compound  space group  experiment  functional  result
beta-SrCN2  R-3m  -  r²SCAN  temperature derivative of the energy gap at 300 K -1.06 meV/K; energy gap shift due to zero-point motion -418 meV; ΔEg at 300 K relative to the static-lattice gap -617 meV; temperature-induced bandgap shift from 0 K to 300 K -199 meV; average electronic contribution to the dielectric constant 3.00
MoY6O12  R-3  -  r²SCAN  temperature derivative of the energy gap at 300 K -0.96 meV/K; energy gap shift due to zero-point motion -850 meV; ΔEg at 300 K relative to the static-lattice gap -1025 meV; temperature-induced bandgap shift from 0 K to 300 K -175 meV; average electronic contribution to the dielectric constant 4.50
Al4SiC4  P63mc  -  r²SCAN  constant-volume temperature coefficient of the bandgap at 300 K -0.33 meV/K; band gap ZPR at fixed lattice parameters -225 meV; phonon-induced band gap shift at 300 K (fixed lattice, including zero-point motion) -276 meV
CuYBaS3  Cmcm  -  r²SCAN  dE_g/dT due to thermal expansion at 300 K 0.04 meV/K; lattice expansion contribution to the zero-point renormalization of the band gap 6 meV; lattice-expansion term of the band-gap renormalisation at 300 K 15 meV
Cu2ZnSiS4  Pc  -  r²SCAN  dE_g/dT due to thermal expansion at 300 K -0.16 meV/K; lattice expansion contribution to the zero-point renormalization of the band gap -39 meV; lattice-expansion term of the band-gap renormalisation at 300 K -66 meV
SnPb7Te8  Fm-3m  -  r²SCAN  temperature derivative of the energy gap at 300 K 0.17 meV/K; energy gap shift due to zero-point motion -13 meV; ΔEg at 300 K relative to the static-lattice gap 34 meV; temperature-induced bandgap shift from 0 K to 300 K 47 meV; average electronic contribution to the dielectric constant 25.50
ScY3O6  R-3  -  r²SCAN  constant-volume temperature coefficient of the bandgap at 300 K -0.79 meV/K; band gap ZPR at fixed lattice parameters -531 meV; phonon-induced band gap shift at 300 K (fixed lattice, including zero-point motion) -654 meV
GaCd2AgSe2S2  Cm  -  r²SCAN  constant-volume temperature coefficient of the bandgap at 300 K -0.20 meV/K; band gap ZPR at fixed lattice parameters -65 meV; phonon-induced band gap shift at 300 K (fixed lattice, including zero-point motion) -103 meV
Ga2TeS2  I4_1md  -  r²SCAN  temperature derivative of the energy gap at 300 K -0.82 meV/K; energy gap shift due to zero-point motion -131 meV; ΔEg at 300 K relative to the static-lattice gap -306 meV; temperature-induced bandgap shift from 0 K to 300 K -175 meV; average electronic contribution to the dielectric constant 6.00
Zn3HgSe4  Pmn2_1  -  r²SCAN  constant-volume temperature coefficient of the bandgap at 300 K -0.19 meV/K; band gap ZPR at fixed lattice parameters -49 meV; phonon-induced band gap shift at 300 K (fixed lattice, including zero-point motion) -89 meV
Ag2In2Te3S  C2  -  r²SCAN  constant-volume temperature coefficient of the bandgap at 300 K -0.07 meV/K; band gap ZPR at fixed lattice parameters -28 meV; phonon-induced band gap shift at 300 K (fixed lattice, including zero-point motion) -36 meV
ceria (CeO2)  Fm-3m  -  r²SCAN  dE_g/dT due to thermal expansion at 300 K -0.12 meV/K; lattice expansion contribution to the zero-point renormalization of the band gap -25 meV; lattice-expansion term of the band-gap renormalisation at 300 K -47 meV
BaP4Te2  Pnma  -  r²SCAN  constant-volume temperature coefficient of the bandgap at 300 K -0.53 meV/K; band gap ZPR at fixed lattice parameters -81 meV; phonon-induced band gap shift at 300 K (fixed lattice, including zero-point motion) -199 meV
CoSb2-type IrN2  -  -  r²SCAN  temperature derivative of the energy gap at 300 K -0.22 meV/K; energy gap shift due to zero-point motion -97 meV; ΔEg at 300 K relative to the static-lattice gap -134 meV; temperature-induced bandgap shift from 0 K to 300 K -37 meV; average electronic contribution to the dielectric constant 16.40
RbAuTe  Pmma  -  r²SCAN  constant-volume temperature coefficient of the bandgap at 300 K -0.16 meV/K; band gap ZPR at fixed lattice parameters -35 meV; phonon-induced band gap shift at 300 K (fixed lattice, including zero-point motion) -70 meV
CdMgSe2  P-4m2  -  r²SCAN  dE_g/dT due to thermal expansion at 300 K -0.03 meV/K; lattice expansion contribution to the zero-point renormalization of the band gap -14 meV; lattice-expansion term of the band-gap renormalisation at 300 K -15 meV
In7AlAs8  F-43m  -  r²SCAN  constant-volume temperature coefficient of the bandgap at 300 K -0.20 meV/K; band gap ZPR at fixed lattice parameters -27 meV; phonon-induced band gap shift at 300 K (fixed lattice, including zero-point motion) -72 meV
Ga7ScN8  Cm  -  r²SCAN  constant-volume temperature coefficient of the bandgap at 300 K -0.35 meV/K; band gap ZPR at fixed lattice parameters -211 meV; phonon-induced band gap shift at 300 K (fixed lattice, including zero-point motion) -270 meV
chalcopyrite ZnGeP2  I-42d  electronic permittivity = 10.07 (chalcopyrite)  r²SCAN  temperature derivative of the energy gap at 300 K -0.30 meV/K; energy gap shift due to zero-point motion -61 meV; ΔEg at 300 K relative to the static-lattice gap -119 meV; temperature-induced bandgap shift from 0 K to 300 K -58 meV; average electronic contribution to the dielectric constant 10.60
Ga4SiO8  C2/m  -  r²SCAN  temperature derivative of the energy gap at 300 K -0.80 meV/K; energy gap shift due to zero-point motion -678 meV; ΔEg at 300 K relative to the static-lattice gap -799 meV; temperature-induced bandgap shift from 0 K to 300 K -121 meV; average electronic contribution to the dielectric constant 3.50
diamond-cubic Ge  Fd-3m  -  r²SCAN  temperature derivative of the energy gap at 300 K -0.36 meV/K; energy gap shift due to zero-point motion -64 meV; ΔEg at 300 K relative to the static-lattice gap -132 meV; temperature-induced bandgap shift from 0 K to 300 K -68 meV; mean energy of the phonon modes ⟨Eph⟩ 24 meV
Zn8TeSe7  F-43m  -  r²SCAN  dE_g/dT due to thermal expansion at 300 K -0.08 meV/K; lattice expansion contribution to the zero-point renormalization of the band gap -15 meV; lattice-expansion term of the band-gap renormalisation at 300 K -28 meV
monoclinic Ga2S3  Cc  -  r²SCAN  dE_g/dT due to thermal expansion at 300 K -0.05 meV/K; lattice expansion contribution to the zero-point renormalization of the band gap -11 meV; lattice-expansion term of the band-gap renormalisation at 300 K -18 meV
WLu6O12  R-3  -  r²SCAN  dE_g/dT due to thermal expansion at 300 K 0.10 meV/K; lattice expansion contribution to the zero-point renormalization of the band gap 26 meV; lattice-expansion term of the band-gap renormalisation at 300 K 45 meV